Calculations on a nitrogen dangling bond with three Ga neighbours plus an added F atom, near the interface of an Al2O3 on GaN(0001) stack (1.3 Å into the GaN from interface 2, the N face, (000-1), of GaN against Al2O3) with HSE06 (remark: one site in one model; the passivant doesn't stay bonded at the defect; the defect moves or rebonds away from this site; this method missed its lab check) yield a 14N isotropic hyperfine interaction at the main spin-bearing atom, charge state -1 of 36.2 MHz.